{"compound": "ClHNa₂", "system": "film, in (112̄0) orientation,, parent-cubic {110} orientation, thickness of about 7 Å, with replacement of the outermost chlorine by iodine", "method": "DFT-PBEsol", "thickness d from the bottommost to the topmost atom [Å]": 7.164, "substituent–host nearest-neighbor distance in the film [Å]": 3.188}
{"compound": "ZrTi2N3", "space_group": "P-3m1", "system": "neutral H interstitial, 24-atom cell, from the pure elements", "method": "DFT (LDA)", "remark": "doubtful: it includes the strain energy of another functional's geometry", "E_f [eV]": 1.34}
{"compound": "BaTaO3", "space_group": "Pm-3m", "system": "Lu substituting for Ba, 1 in 8", "method": "DFT-PBE", "energy of substitution [eV]": 2.10}
{"compound": "SSeV", "space_group": "P6₃mc", "system": "two-dimensional (2D) nanosheet, 2-layer-thick film", "method": "MS2", "remark": "doubtful", "WF [eV]": 5.54}